Calculated properties

Q: What does SevenNet-0 (machine-learned potential) give for SrMg$_2$CO (space group P3m1, no. 156) (ε$_{biax}$ = -1.6% in the (10-10) plane)?
A: The volume is 15.6 Å³ per atom.

Task: estimate the PBEsol result for NaBaCeSbO6 (space group #216).
Answer: lattice constant a 8.388 Å, density 5.831 g/cm³ and mean distance to the nearest neighbour 2.206 Å

Task: estimate the PBE result for LiGaAsCl (space group I2$_1$2$_1$2$_1$, no. 24) (at p = 1.5 GPa) (remark: without LO-TO splitting).
Answer: top optical phonon 351 cm⁻¹

Task: estimate the AM05 result for D019 Ti$_3$Ga (uniaxially strained by +1.5% along [11-20], zero transverse strain).
Answer: computed band gap 0.00 eV